Simulation summary

WPtCu (P4/nmm, #129)
functional: r2SCAN+rVV10
energy of formation: -0.16 eV/atom